Simulation summary

KBaAs in P-62m, no. 189 / MN12-SX / theoretical bandgap: 1.08 eV
Mo2Cr3Fe in R-3m, no. 166, constrained to the Nb2Cr3Fe lattice / optPBE-vdW / N(E) within ~0.2 eV of EF: 1.504 states/eV per atom / spin polarisation of the electronic states near the Fermi level: -4.96 % / max. atomic spin moment ms: 0.818 μB